According to rev-vdW-DF2, the band of the Si-O stretch of OH bonded to Si (one mode per cell) at the reacting site before the step O-HfCl(OH)2* + H2O → O-Hf(OH)3* + HCl (earlier: HfCl4 binds at O-H and loses Cl as HCl, then H2O replaces the grafted group's Cl with OH, releasing HCl (twice)) on hydroxylated (101) face of α-cristobalite SiO2 with 4.9 OH nm⁻² present as single silanols (1.6 nm² surface cell) (remark: such values missed their lab check in r2SCAN+rVV10) has a band position (harmonic approximation) of 923 cm⁻¹.
At the r2SCAN ΔSCF on HSE06 geometries level, a Ga atom (bonded to 4 O at 1.85 to 1.89 Å and 1 F at 2.17 Å; bonded to the added F; 3.6 Å into the amorphous In3GaZn2O8 from the interface) at an O vacancy with added F (charge +1; 2.8 Å into the amorphous In3GaZn2O8 from the interface) in a stack of amorphous HfO2 on amorphous In3GaZn2O8 (remark: atoms' shifts narrowly missed their lab check; one small model of the interface) shows a ΔEB(Ga 2p) relative to the same atom in the defect-free system of 0.56 eV.
According to r2SCAN+rVV10, the etch step (*Si)2(*SiI)SiI + H2O(g) → (*Si)2SiI(OH) + *SiHI (H2O breaking the Si-Si dimer bond) on iodine-passivated Si(100)-2×1 surface with one iodine atom on each dimer atom (cell area 1.18 nm²) (remark: includes the strain of a crowded layer; its k-points omit Γ, so the gap may be too wide) has a HOMO level of the slab before the etch step (E_vac = 0) of -5.53 eV and a lowest unoccupied level of the slab relative to the vacuum level before reaction of -4.13 eV.
At the HSE level, an O vacancy near the interface of monoclinic ZrO2(001) on amorphous SiO2 (1.8 Å into the monoclinic ZrO2 from interface 2, at a site bonded to 3 Zr) (remark: one site in one model; not converged with the cell's size; this method missed its lab check) shows an effective correlation energy U_eff at charge state +1 of 0.06 eV.
According to PBEsol on HSE06 geometries, an O vacancy (charge +2; 1.9 Å into the amorphous SiO2 from the interface; nearest its centre are O at 1.1 Å, Si at 1.7 Å and O at 2.3 Å) in a stack of o-phase Hf0.5Zr0.5O2(100) on an amorphous SiO2 layer (remark: atoms' shifts narrowly missed their lab check; one small model of the interface; the alloy is an ordered stand-in; includes a wider rearrangement of the stack; atoms move off their sites; the defect has rebonded away from its first site) has a defect-induced initial-state O 1s core-level shift for one atom 3.3 Å from the defect center of 0.15 eV, a defect-induced initial-state Si 2p core-level shift for one atom 3.3 Å from the defect center of 0.40 eV, a defect-induced initial-state O 1s core-level shift for one atom 3.4 Å from the defect center of 0.46 eV, a defect-induced O 1s XPS binding energy shift in the initial-state approximation for the one atom of the lower-valued of 2 types located 3.7 Å from the center of the defect of 0.65 eV and a defect-induced O 1s XPS binding energy shift in the initial-state approximation for the one atom of the higher-valued of 2 types located 3.7 Å from the center of the defect of 0.85 eV.
According to HSE, a C–Si defect pair (C_O–Si_Zr) in monoclinic ZrO2 (charge +3, spin 1/2, on the O site with 3 Zr at a mean 2.09 Å, about C1 symmetry, nucleus: Zr with 6 O at 2.02 to 2.26 Å and 1 C at 2.73 Å, 2.73 Å from the atom with the most spin) has an atomic f spin population ρf (PAW sphere) of 0.001 electrons.
According to rev-vdW-DF2, the dissociation of adsorbed Ti(CH3CH(CH3)O)4 into Ti(CH3CH(CH3)O)3* plus CH3CH(CH3)O* on C54-structured TiSi2(111), Si-terminated, preloaded with 7.7 Cl per square nanometre (supercell area of 1.82 nm²) (remark: this method missed its lab check on clean surfaces' barriers; the surface itself rearranges; the layer rearranges into a higher form than its reference, and a lower one may exist; may include a further rebuilding of the surface; it binds differently on the clean surface) has a ΔEa,app (covered − clean), with gas-phase reference states of 0.58 eV.
At the PBEsol on rescaled r2SCAN geometries level, a single H atom inserted into amorphous Ta50Si20N30 (one model cell, saddle point controlling the easiest unbounded migration path, neighbouring Si (1.53 Å) and Ta (2.23, 2.41 Å), no ZPE) (remark: not checked against measurements; for H in metallic glasses such barriers are mostly above the measured ones; a learned potential made the glass) shows a per-atom permeation barrier relative to gaseous H2 of 0.82 eV and a diffusion barrier of 1.09 eV.
At the r2SCAN on HSE06 geometries level, a Zn–vacancy defect pair (Zn_Ga–V_O) in β-Ga2O3 (charge 0, spin 1/2, on the O site with 3 Ga at a mean 1.91 Å and the Ga site with 6 O at a mean 2.00 Å, about C1 symmetry, nucleus: O with 3 Ga at 1.84 to 1.95 Å, 1.84 Å from the atom with the most spin) (remark: this charge is never the stable one) shows an eQV_zz/h at the ¹⁷O nucleus of 6.58 MHz and a local spin population from Voronoi analysis of 0.059 electrons.
According to r²SCAN, an O atom (bonded to 1 In and 2 Ga; 3.64 Å from the defect) at interstitial H (charge -1; as a hydroxyl; nearest metals Ga at 2.4 Å, Ga at 2.4 Å, In at 3.0 Å, In at 3.0 Å and Zn at 3.3 Å) in amorphous In-Ga-Zn oxide (In:Ga:Zn = 3:1:1) (remark: such values missed their lab check; a learned potential made the glass; metals trap two of the electrons, and in HSE06 such forms are almost never as stable as charge +1; includes a lasting rearrangement of the glass) has a ¹⁷O quadrupole coupling C_Q (eQV_zz/h) of 5.74 MHz and a quadrupolar asymmetry parameter ηQ of 0.60.
At the HISS level, an As vacancy with added H near the interface of pseudomorphic In0.5Ga0.5As on InP(001) (0.8 Å into the In0.5Ga0.5As from interface 1) (remark: one site in one model; one charge is only metastable; the same calculation in HSE06 missed its lab check) shows an E(0/-1) − EV, with EV of In0.5Ga0.5As of 1.09 eV and an E(-1/-2) − EV, with EV of In0.5Ga0.5As of 1.28 eV.
According to PBEsol on r2SCAN+rVV10 geometries, a free-standing (010) film of 6 cation layers cut from polar orthorhombic (Pca21) Hf0.5Zr0.5O2 (polar axis c, Hf and Zr in alternate planes, 2×1 cell, bare, doped with 1 Ti for Hf per 53 Å² cell, dopants in the middle layers) (remark: not checked against measurements) has an E_sol (from rutile TiO2, releasing m-HfO2) of 0.061 eV per Ti and a size of the change in the vacuum-level discontinuity caused by doping of 0.20 eV.
According to r2SCAN with HSE06 band edges, an interstitial N atom (N_i) in rutile TiO2 in P42/mnm (remark: a lower state may be missing; a charge may not be stable; the host's gap is unsure) has a (-1/+3) charge transition level above the VBM of 1.82 eV and a (-1/+3) charge transition level below the CBM of 1.56 eV.
According to LAK on r2SCAN geometries, a Zn atom (bonded to 5 O; to 4 O without the defect; 2.53 Å from the defect) at interstitial H (charge -1; as H on metal; nearest metals Zn at 1.9 Å, In at 1.9 Å, Zn at 2.2 Å, Zn at 2.5 Å and Zn at 3.2 Å) in amorphous In-Ga-Zn oxide (In:Ga:Zn = 1:1:4) (remark: such values missed their lab check; a learned potential made the glass; usually not the lowest form at this charge; includes a lasting rearrangement of the glass) has a ⁶⁷Zn NQCC (C_Q) of -29.7 MHz.
According to PBEsol ΔSCF on r2SCAN+rVV10 geometries, an O atom (bonded to Ru; one of 2 alike) of intact adsorbed RuO4 on dimerized (100) surface of Si0.5Ge0.5 with (2×1) periodicity and one chlorine atom adsorbed on each dimer atom (at a coverage of 0.82/nm²) (remark: not checked against measurements; one random arrangement of the alloy; at best metastable, as a reacted form is lower; a bond of the surface opens; less sure, as electrons probably drifted into a level that the hole pulls down) has a ΔBE(O 1s) vs. O bonded to Ru in RuO4(g) of -3.36 eV.
According to harmonic transition-state theory on optB88-vdW//rev-vdW-DF2, the reaction Rh(cyclo[CH2CHCHCHCHCH])* → Rh* + cyclo[CH2CHCHCHCHCH]* on Rh(211) (remark: the same calculation in rev-vdW-DF2 missed its lab check on barriers; an adsorbate's ring lies on the surface, and has nearly left its metal) has a log10(k1/s⁻¹), forward step, T = 200 °C of 6.7, a log10(k1/s⁻¹), forward step, T = 300 °C of 7.8 and a log10(k1/s⁻¹), forward step, T = 400 °C of 8.5.
At the LDA level, a 6-layer stack of BN in Ab Ca Ab Bc Ab Bc stacking (sites lettered from the bottom, anions in capitals) (remark: not checked against measurements; the LDA lacks long-range dispersion) shows an Eb per interface of 10.30 meV/Å².
According to DD-PBE0 on HSE06 geometries, As on Ge's site next to As on Ge's site in rutile GeO2 in P42/mnm (charge +1, spin 1/2, about C2v symmetry, nucleus: Ge with 6 O at 1.86 to 1.91 Å, 3.44 Å from the atom with the most spin, mean of 2 alike) (remark: this charge is never the stable one; the isotropic part lacks core polarization) has an isotropic hyperfine coupling A_iso of the ⁷³Ge nucleus of -17.1 MHz and a ⁷³Ge axial hyperfine parameter b (defined by A∥ = a + 2b) of -0.31 MHz.
At the r2SCAN+rVV10 level, a single Hf adatom on Ru(0001), with a full layer of H in fcc hollows shows a d_min(adatom–H) at the saddle point of the lowest-energy hopping path of 2.13 Å, a perpendicular height at the transition state for the most favourable hop, referenced to the clean surface's highest atom of 0.91 Å, a q_Bader at the saddle point of the easiest hop of 1.38 e and an absolute value of the Hirshfeld-projected spin moment on the adatom, easiest-hop TS of 0.00 Bohr magnetons.
According to r2SCAN with HSE06 band edges, a Sr atom occupying a Mg lattice site (Sr_Mg) in rutile MgF2 in P42/mnm (atoms exchanged with reservoirs of the pure elements) (remark: not converged with the cell's size; not checked against measurements) has a formation energy (EF = Eg/2) of 0.45 eV and a stable charge state q at midgap EF of 0.00 e.
According to r²SCAN, Cu on Y's site in cubic Y2O3 in Ia-3 (charge -2, on the Y site with 6 O at 2.25 to 2.33 Å) (remark: such values missed their lab check, which had only other elements) has an initial-state Y 3d BE shift vs. the perfect crystal (avg. of 2 atoms, 3.3 Å from defect center) of -0.53 eV, an Y 3d binding energy shift relative to defect-free bulk in the initial-state approximation (single atom 3.5 Å from the defect centre) of -0.61 eV, an initial-state Y 3d core-level binding-energy shift relative to the perfect crystal (single atom 3.6 Å from the defect center, lower value of the 2 inequivalent sites at that distance) of -0.70 eV, an yttrium 3d initial-state chemical shift in binding energy, referenced to the perfect lattice and averaged over the 2 atoms in the higher-valued of 2 distinct sets lying 3.6 Å from the centre of the defect of -0.47 eV, an Y 3d binding energy shift relative to defect-free bulk in the initial-state approximation (single atom 3.8 Å from the defect centre) of -0.85 eV and an Y 3d binding energy shift relative to defect-free bulk in the initial-state approximation (single atom 4.0 Å from the defect centre) of -0.74 eV.
At the LC-ωPBE-D3(BJ)/SMD//B3LYP-D4 level, the aqueous cleavage of the Al-As bond of AlCl2(H2O)-AsH2 (a cluster model of AlAs) by OH⁻ (3 further explicit waters, etchant at 1 mol/L, hydrolysis) (remark: this method missed its lab check; in ωB97M-V/SMD it lies below a neighboring minimum, so is no barrier from that side; includes the metal's uptake of water; the metal may hold too few waters) shows a G_rel of the 2nd TS (H transfer, 25 °C, reference: reactants at infinite separation) of -58.9 kJ/mol.
According to r²SCAN, a freestanding NW (wire axis ∥ [001], D = 0.93 nm) of ZrSi2 in Cmcm (15 atoms/cell, cell formula Zr5Si10) (remark: not checked against measurements; partly reconstructed from the ideal cut; magnetic here, unlike the bulk, perhaps spuriously) has a formation energy per atom relative to the parent bulk crystal at 0 K of 0.889 eV/atom and an excess energy normalized by the nominal surface area at 0 K of 1.99 J/m2.
According to PBEsol at r2SCAN's lattice, a vacancy of S next to interstitial H in zinc-blende ZnS in F-43m (charge -1, C2v symmetry, local vibrational mode: the 3rd highest of 3, a bend or wag of H across its bonds to Zn and Zn) (remark: the cell may be too small) has an ω_harm (64-site cell, 1 k-point) of 550 cm⁻¹.
According to r2SCAN+rVV10, a slab of hexagonal wurtzite AlN(0001) in contact on both sides with the (0001) surface of short-circuited ruthenium electrodes (16 cation planes thick, hcp Ru strained to fit the film, abrupt single-domain model, planes counted from the interface that the polarization points away from) (remark: not checked against measurements) has an out-of-plane polar displacement of cations relative to anions in cation layer 13 of 0.59 Å, an out-of-plane polar displacement of cations relative to anions in cation layer 14 of 0.59 Å, an out-of-plane polar displacement of cations relative to anions in cation layer 15 of 0.59 Å and an out-of-plane polar displacement of cations relative to anions in cation layer 16 of 0.63 Å.
According to LDA, Mg-Zr co-doped wurtzite AlN with 16.7% Mg and 16.7% Zr on the cation sites (biaxially strained (-1%) (0001) film, single Al32Mg8Zr8N48 SQS, coherent polarization reversal through the layered hexagonal phase) (remark: not checked against measurements) has a ΔEsw (switching barrier) of 286.5 meV per formula unit, a ΔE between final and initial polarization states, E_final − E_initial, with dopants kept on their original sites of -6.3 meV per formula unit and a Ps = ΔP/2 along the c axis of 121.1 μC/cm2.
At the r²SCAN level, Na on an interstitial site at the Shockley partial with a 30° angle between Burgers vector and dislocation line in Ge in Fd-3m (Burgers vector 1/6⟨112⟩, line along ⟨110⟩, glide plane (111), core structure: glide set, with its core atoms paired along the line, one defect per 16.1 Å of line) (remark: this method missed its lab check in Si) shows a segregation energy to the dislocation with EF at VBM + 0.09 eV, sign chosen so that positive means attraction of 1.33 eV and a segregation energy to the dislocation with EF at VBM + 0.23 eV, sign chosen so that positive means attraction of 1.33 eV.
At the HSE level, a Si vacancy near the interface of HfO2 on Si(001) (0.3 Å into the Si from interface 2, the lower (001) face of Si against HfO2, at a site bonded to 2 O + 2 Si) (remark: one site in one model; one charge is only metastable; includes a wider rearrangement of the stack; not converged with the cell's size; this method missed its lab check) shows a thermodynamic charge-state transition energy (-1/-2) measured from the valence band top of amorphous HfO2 of 4.17 eV, a separation between the amorphous HfO2 conduction-band edge and the -1/-2 trap level, EC − Et of 1.38 eV, an E(-2/-3) − EV, with EV of Si of 2.12 eV, an E_CBM(Si) − ε(-2/-3) of -1.00 eV, a thermodynamic charge-state transition energy (-2/-3) measured from the valence band top of amorphous HfO2 of 4.99 eV and a separation between the amorphous HfO2 conduction-band edge and the -2/-3 trap level, EC − Et of 0.56 eV.
At the rev-vdW-DF2 level, the reaction MoH2Cp2* → MoHCp2* + H* on Mo(110) precovered with 6.8 O per nm² (1.75 nm² cell) (remark: this method missed its lab check on clean surfaces' barriers; an adsorbate's ring lies on the surface, and has nearly left its metal) shows a forward activation barrier from the adsorbed reactant of 0.13 eV.
According to HSE06 ΔSCF on r2SCAN+rVV10 geometries, a B atom (bonded to 3 C, and to O of the surface) of intact adsorbed BMe3 on non-crystalline HfO2 carrying 6.7 OH per nm² of surface (at a coverage of 0.84/nm²) (remark: its lab check passed, but had no case like this; one small patch, and a learned potential made the glass) has a binding energy Eb of the boron 1s level with respect to the vacuum level of the surface without adsorbates (calibrated to one measured line) of 192.79 eV.
According to B3LYP-D4/C-PCM with 12 explicit outer waters, [Ru(C2H4NO2)3]⁰(aq) (octahedral, doublet, ligand bound by 3 amine N and 3 carboxyl O; ligand, in any protonation state: glycinate) has a mean coordination bond length ⟨Ru–O(carboxyl)⟩ of 2.033 Å, a mean coordination bond length ⟨Ru–N(amine)⟩ of 2.111 Å, a no. of H-bonds donated to outer H₂O of 4 and a nHB accepted from outer-shell waters of 6.
According to r2SCAN ΔSCF on r2SCAN+rVV10 geometries, a surface Co atom (bonded to 9 Co, and to 2 C of the adsorbate; 0.2 Å above the adsorbate-free surface's top heavy atom) beside the adsorbed product of the step ZnEt* → Zn* + Et* (earlier: ZnEt2 dissociates at its bond to Et) on bare Co(0001) slab (at a coverage of 1.19/nm²) (remark: its lab check passed, but had no case like this; the product may have lower forms; about the mean of a spin-split line) has a cobalt 2p3/2 core-electron binding energy shift (ΔCEBE) from the same level in the substrate of -0.04 eV, an initial-state part of BE(Co 2p3/2) − BE(substrate Co 2p3/2) of -0.13 eV and a final-state (screening) contribution to the Co 2p3/2 binding energy shift from the substrate line of 0.09 eV.